With PBE, we obtain for SnZrBa2O6 [No. 123] (remark: doubtful: it includes the strain energy of another functional's geometry) a formation energy from the elements of -2.67 eV per atom.

With LDA, we obtain for TiSi3C3Sn [No. 156] (remark: doubtful: it includes the strain energy of another functional's geometry) a formation energy from the elements of 0.04 eV per atom.

Calculations on Al2GaP3 [Cm] with PET-OMat-S (machine-learned potential) yield a formation energy from the elements of -0.56 eV per atom.

Calculations on Mo3TiN4 [No. 187] with r2SCAN (remark: doubtful: it includes the strain energy of another functional's geometry) yield a formation energy from the elements of -0.83 eV per atom.

Calculations on ordered VSi1.5Ge0.5 [No. 38] with AM05 yield a formation energy from the elements of -0.48 eV per atom.

Calculations on Co5Cr2Ge5 [No. 63] with PBE yield a formation energy from the elements of 0.02 eV per atom.

Calculations on Cs2SiBrI5 [No. 107] with PET-OMAD-S (machine-learned potential) yield a formation energy from the elements of -1.06 eV per atom.

With PBE, we obtain for SnHfS2Se2 [No. 156] (remark: doubtful: it includes the strain energy of another functional's geometry) a formation energy from the elements of -0.89 eV per atom.

Calculations on TiHfCN [P4/mmm] with PBEsol yield a formation energy from the elements of -1.49 eV per atom.

Calculations on Sr3O2S [No. 164] with MACE-MPA-0+D3(BJ) (machine-learned potential) yield a formation energy from the elements of -2.67 eV per atom.

Calculations on SmRuSi [P4/nmm] with MACE-MPA-0 (machine-learned potential) yield a formation energy from the elements of -0.80 eV per atom.

Calculations on NbBiPb2O6 [No. 123] with revTPSS (remark: doubtful: it includes the strain energy of another functional's geometry) yield a formation energy from the elements of -1.42 eV per atom.

Calculations on Cu3Co [No. 187] with PBEsol yield a formation energy from the elements of 0.09 eV per atom.

With r2SCAN, we obtain for PbLu3S4 [No. 221] a formation energy from the elements of -1.59 eV per atom.

With PBE+D3(BJ), we obtain for ordered MgS0.25Se0.5Te0.25 [No. 38] (remark: doubtful: it includes the strain energy of another functional's geometry) a formation energy from the elements of -1.16 eV per atom.

With PBEsol, we obtain for Pb2SrIrO6 [Fm-3m] a formation energy from the elements of -1.26 eV per atom.

With PBEsol, we obtain for Ga5SbP2As4 [R3] a formation energy from the elements of -0.14 eV per atom.

Calculations on NiMo5 [No. 187] with TPSS yield a formation energy from the elements of 0.36 eV per atom.

Calculations on GeBiSbSe4 [No. 160] with r2SCAN (remark: doubtful: it includes the strain energy of another functional's geometry) yield a formation energy from the elements of 0.00 eV per atom.

Calculations on MoTaSe4 [No. 187] with r²SCAN+rVV10 (remark: doubtful: it includes the strain energy of another functional's geometry) yield a formation energy from the elements of -0.82 eV per atom.

Calculations on LaYLu2O6 [P4/mmm] with PBEsol (remark: doubtful) yield a formation energy from the elements of -2.99 eV per atom.

Calculations on Ni3NCl3 [No. 221] with PBEsol yield a formation energy from the elements of 0.08 eV per atom.

Calculations on WCoSi4 [P4/mmm] with SevenNet-l3i5 (machine-learned potential) yield a formation energy from the elements of -0.28 eV per atom.

With PBEsol, we obtain for Al4Co3 [No. 8] a formation energy from the elements of -0.36 eV per atom.